Q: What does harmonic transition-state theory on optB88-vdW//rev-vdW-DF2 give for the reaction Ti(CH3)* → Ti* + CH3* on N/Ti-terminated TiN(100) (remark: the same calculation in rev-vdW-DF2 missed its lab check on barriers)?
A: The log10(k1/s⁻¹), forward step, T = 200 °C is 1.4, the log10(k1/s⁻¹), forward step, T = 300 °C is 3.5, the log10(k1/s⁻¹), forward step, T = 400 °C is 4.9 and the common logarithm of the rate constant of the back reaction in s⁻¹ per site, at 300 °C and unit coverages is 10.9.

Q: What does harmonic transition-state theory on rev-vdW-DF2 give for SiHF(a) → SiF(a) + H(a) on the Mo(321) facet (remark: this method missed its lab check on barriers)?
A: The log10(k1/s⁻¹), forward step, T = 200 °C is 13.0, the log10(k1/s⁻¹), forward step, T = 300 °C is 13.1, the log10(k1/s⁻¹), forward step, T = 400 °C is 13.1 and the common logarithm of the rate constant of the back reaction in s⁻¹ per site, at 300 °C and unit coverages is 8.6.

Task: estimate the harmonic transition-state theory on r²SCAN+rVV10//rev-vdW-DF2 result for H₂(ads) → 2 H(ads) on Ru(101̄5) (remark: the same calculation in rev-vdW-DF2 missed its lab check on barriers; it probably has a faster way to split).
Answer: log10(k1/s⁻¹), forward step, T = 200 °C 12.7, log10(k1/s⁻¹), forward step, T = 300 °C 12.8, log10(k1/s⁻¹), forward step, T = 400 °C 12.8, common logarithm of the rate constant of the back reaction in s⁻¹ per site, at 300 °C and unit coverages 6.8 and log10 of the probability of reaction per surface impingement from the gas at 300 °C 0.0

Q: What does harmonic transition-state theory on rev-vdW-DF2 give for cyclo[CH(O)CH₂CHCHCHCH₂CH₂CH]* → cyclo[CH₂CH₂CHCHCH₂CHCHCH]* + O* on Cu(111) (remark: this method missed its lab check on barriers)?
A: The log10(k1/s⁻¹), forward step, T = 200 °C is 4.7, the log10(k1/s⁻¹), forward step, T = 300 °C is 6.2, the log10(k1/s⁻¹), forward step, T = 400 °C is 7.3 and the common logarithm of the rate constant of the back reaction in s⁻¹ per site, at 300 °C and unit coverages is 3.9.